Calculated properties

With optB88-vdW//rev-vdW-DF2, we obtain for the reaction CCHO* → HCO* + C* on Ru(0001) (remark: the same calculation in rev-vdW-DF2 missed its lab check) an Ea from the adsorbed reactant of 0.56 eV.
Calculations on dissociation of adsorbed RhO(acac) into adsorbed RhO and adsorbed acetylacetonate on the (111) surface of Rh (acac: acetylacetonate) with RPBE//rev-vdW-DF2 (remark: DFT didn't follow the whole path) yield an Ea from the adsorbed reactant of 1.47 eV.
Calculations on O2_ads → 2 O_ads on Ir(111) (CH2CHCH2 precoverage = 1.9 nm⁻²) (in-plane cell area 1.03 nm²) with rev-vdW-DF2 (remark: this method missed its lab check on clean surfaces' barriers) yield an Ea from the adsorbed reactant of 0.08 eV, an activation energy of the reverse reaction from the separately adsorbed products of 2.27 eV and a change in transition-state energy from the clean surface, with both energies relative to the gas of -0.20 eV.
With rev-vdW-DF2, we obtain for the reaction Co(CH3CH(CH3)NCHCHNC(CH3)CH3)* → Co* + CH3CH(CH3)NCHCHNC(CH3)CH3* on Al/Co-terminated CoAl(110) (remark: this method missed its lab check; the saddle has no imaginary mode on a rigid slab; the program warned about an electronic state) an Ea from the adsorbed reactant of 1.08 eV.
With r2SCAN+rVV10//rev-vdW-DF2, we obtain for the reaction H2* → 2 H* on Si-terminated CoSi2(111) precovered with 8.1 Cl per nm² (in-plane cell area 1.12 nm²) (remark: the same calculation in rev-vdW-DF2 missed its lab check on clean surfaces' barriers; the surface itself rearranges; DFT didn't follow the whole path) an Ea from the adsorbed reactant of 1.06 eV, an activation energy of the reverse reaction from the separately adsorbed products of 1.71 eV and a transition-state energy relative to the gas-phase reactant of 1.02 eV.
With rev-vdW-DF2, we obtain for *Mo(C2H5)Br3 → *Mo(C2H4)Br3 + *H over Mo(110) (remark: this method missed its lab check) an Ea from the adsorbed reactant of 0.60 eV.
With RPBE//rev-vdW-DF2, we obtain for *H2O → *OH + *H over W(110) an Ea from the adsorbed reactant of 0.61 eV and a transition-state energy relative to the gas-phase reactant of 0.28 eV.
Calculations on *Mo(NH)(PF3)2 → *Mo(PF3)2 + *NH on β-Mo2N(001) (Mo/N-terminated) with r2SCAN+rVV10//rev-vdW-DF2 (remark: the same calculation in rev-vdW-DF2 missed its lab check) yield an Ea from the adsorbed reactant of 0.53 eV.
Calculations on SiF2I2* dissociation to SiFI2* + F* on the CoSi(100) surface exposing both Co and Si with RPBE//rev-vdW-DF2 (remark: only an estimate, as no saddle converged) yield an Ea from the adsorbed reactant of 0.90 eV and a transition-state energy relative to the gas-phase reactant of 0.74 eV.
With r2SCAN+rVV10//rev-vdW-DF2, we obtain for SiCl3OCH(CH3)2* → SiCl2OCH(CH3)2* + Cl* on the Si/Ti-terminated C54-TiSi2(131) surface (lattice parameters a < b < c) (remark: the same calculation in rev-vdW-DF2 missed its lab check) an Ea from the adsorbed reactant of 0.21 eV and a transition-state energy relative to the gas-phase reactant of -1.06 eV.
Calculations on TiN(100), N/Ti-terminated: cyclo[CH2CH2CH2CH2CHCH]* → cyclo[CH2CH2CH2CHCHCH]* + H* with RPBE//rev-vdW-DF2 (remark: the reactant is unbound in this method, so this means little) yield an Ea from the adsorbed reactant of 1.55 eV.
With rev-vdW-DF2, we obtain for Al3Sc(111), Al/Sc-terminated: cyclo[C(CH)CCHCHCH]* → cyclo[C(C)CCHCHCH]* + H* (remark: this method missed its lab check) an Ea from the adsorbed reactant of 1.31 eV.
Calculations on Al(C2H5)3(ads) → Al(C2H5)2(ads) + C2H5(ads) on RuAl(100) (Al termination, O precoverage 15.8 nm⁻²) (in-plane cell area 1.07 nm²) with r2SCAN+rVV10//rev-vdW-DF2 (remark: the same calculation in rev-vdW-DF2 missed its lab check on clean surfaces' barriers; the surface itself rearranges; an adsorbed state may be short-lived; it may split as it lands; may include a further rebuilding of the surface) yield an Ea from the adsorbed reactant of 0.16 eV.
Calculations on Cl scission step SiClOC(CH3)(CHC(CH3)(O))* → SiOC(CH3)(CHC(CH3)(O))* + Cl* on the Si termination of NiSi2(111) with RPBE//rev-vdW-DF2 yield an Ea from the adsorbed reactant of 0.74 eV.
With rev-vdW-DF2, we obtain for the reaction Mo((CH3)3CN)* → Mo(CH3C(CH2)(CH3)N)* + H* on Si-terminated Mo3Si(110) (remark: this method missed its lab check; the barrier may be too low, as DFT didn't follow the whole path) an Ea from the adsorbed reactant of 0.83 eV.
Calculations on CH2CHCH* dissociation to CHCHCH* + H* on the RhAl(110) surface exposing both Al and Rh with optB88-vdW//rev-vdW-DF2 (remark: the same calculation in rev-vdW-DF2 missed its lab check) yield an Ea from the adsorbed reactant of 0.58 eV.
Calculations on H transfer from adsorbed CH2 to the Ni/Si-terminated NiSi(010) surface (unit cell with b < a < c) to give CH* and H* with RPBE//rev-vdW-DF2 yield an Ea from the adsorbed reactant of 0.92 eV.
Calculations on cleavage of hydrogen from surface-bound CH2CHCHC, with CHCHCHC and H both staying adsorbed, on tetragonal WSi2(112) terminated by silicon with optB88-vdW//rev-vdW-DF2 (remark: the same calculation in rev-vdW-DF2 missed its lab check; the surface itself rearranges) yield an Ea from the adsorbed reactant of 1.46 eV.
With RPBE//rev-vdW-DF2, we obtain for CH3CH2CH2* dissociation to CH3CH2CH* + H* over the hexagonal MoSi2(10-11) surface with Si termination an Ea from the adsorbed reactant of 1.01 eV.
With rev-vdW-DF2, we obtain for dissociation of adsorbed Si2H6 into SiH3SiH2* and H* on Si-terminated TaSi2(10-12) (remark: this method missed its lab check; an adsorbate has partly split; it probably has a faster way to split; the saddle is mainly another motion than the bond's breaking; further bonds break past the saddle) an Ea from the adsorbed reactant of 0.17 eV.
Calculations on the reaction HMe-amd* → Me-amd* + H* on Al-terminated θ-CuAl2(001) (HMe-amd: N,N'-dimethylacetamidine, Me-amd: N,N'-dimethylacetamidinate) with RPBE//rev-vdW-DF2 yield an Ea from the adsorbed reactant of 0.77 eV and a transition-state energy relative to the gas-phase reactant of -0.01 eV.
With rev-vdW-DF2, we obtain for SiF2I* ⟶ SiF2* + I* at the Si-terminated (011) facet of IrSi (lattice constants b < a < c) (remark: this method missed its lab check) an Ea from the adsorbed reactant of 0.04 eV.
With RPBE//rev-vdW-DF2, we obtain for CH3CHCHC* dissociation to CH2CHCHC* + H* on the NiAl(110) surface exposing both Al and Ni an Ea from the adsorbed reactant of 0.96 eV.
With optB88-vdW//rev-vdW-DF2, we obtain for *CH3CHCHC → *CH2CHCHC + *H over Ni(111) (remark: the same calculation in rev-vdW-DF2 missed its lab check) an Ea from the adsorbed reactant of 0.53 eV.
With rev-vdW-DF2, we obtain for the reaction NO* → N* + O* on N-terminated ε-TaN(10-11) (remark: this method missed its lab check) an Ea from the adsorbed reactant of 0.24 eV.